DFT results

When a F–N defect pair (F_O–N_O) in cubic O3Y2 (charge -1, spin 1/2, about C1 symmetry, nucleus: Y with 6 O at 2.28 to 2.34 Å, 3.84 Å from the atom with the most spin) is calculated with DD-PBE0 on HSE06 geometries (remark: hardly checked against measurements for such a metal; this charge is never the stable one; the orbital term is left out, and may be large; the isotropic part lacks core polarization), the A_iso(⁸⁹Y) is -26.6 MHz and the anisotropic ⁸⁹Y hyperfine parameter b (A∥ = a + 2b) is -1.42 MHz.